Simulation summary

Formula, Symmetry, System, Method, Maximum directional κ_L at 300 K from the r2SCAN+U phonon Boltzmann transport equation [W m⁻¹ K⁻¹], "Average κ_L at 300 K without isotope scattering (r2SCAN+U, phonon BTE) [W m⁻¹ K⁻¹]", "4-phonon to total scattering rate ratio τ_4ph⁻¹/τ_tot⁻¹ for heat-carrying modes (phonon BTE, r2SCAN+U, 300 K) [%]", r2SCAN+U BTE phonon MFP at 50% thermal conductivity accumulation at 300 K [nm], "κ_L along a at 300 K (BTE, r2SCAN+U) [W m⁻¹ K⁻¹]", "κ_lat,b (300 K, BTE, r²SCAN+U) [W m⁻¹ K⁻¹]"
Al2WO6, "P4_2/mnm, no. 136", "temperature: 300, grain: 20", r2SCAN+U, 15.78, 15.46, 3.0, 64.0, 15.78, 15.78